Simulation summary

formula	space group	case	functional	bulk modulus [GPa]
In4GaP3As2	Imm2	-	PET-OMat-S (machine-learned potential)	56
Mg5RhZn	P4/mmm	-	AM05	57
ordered Zr2Co2Al0.5In0.5	C2/m	-	MACE-MPA-0 (machine-learned potential)	132
W2Rh2CoAl5	P-1	P-1 order	PET-OMat-S (machine-learned potential)	170